Compound; Space group; Case; Method; Remark; Surface energy γ [J/m²]
(10-11) hexagonal InPdGd surface; #189; -; DFT-r2SCAN; -; 1.22
(10-10) hexagonal Al9NiCoRb surface; #187; without spin polarization; DFT-r2SCAN; -; 1.13
HgInAsSe; R3m; (01-15) surface; r²SCAN+rVV10; -; 0.61
(1 1 -1) monoclinic ZnTeO4 surface; #13; -; DFT-r2SCAN; -; 0.85
(2 1 1) tetragonal Au4La surface; #139; -; DFT-r2SCAN; -; 0.85
(1 0 5) tetragonal Os2ThGe2 surface; #139; -; DFT-r2SCAN; -; 1.54
(0 0 1) tetragonal GaPSe4 surface; #112; -; r²SCAN+rVV10; -; 0.18
(10-11) trigonal Hf5K4O12 surface; #164; -; DFT-r2SCAN; -; 1.00
(11-20) delta-Al3Pd2 surface; #164; -; DFT-r2SCAN; -; 1.50
(1 1 0) cubic Rh3La4 surface; #220; -; r²SCAN+rVV10; -; 1.08
(0 1 1) CrMgNa2F7 weberite surface; -; -; r²SCAN+U; -; 0.60
(1 1 1) monoclinic Ru2SrBa3O9 surface; #15; -; DFT-r2SCAN; may be polar; 0.99